[binary-encounter-Bethe (BEB) theory on G0W0 levels//ωB97X-D3(BJ)] gaseous Si(OtBu), name: (tert-butoxo)silicon (remark: this method missed its lab check): maximum of the total ionization cross section σ_ion(E) for electron collisions = 16.9 Å²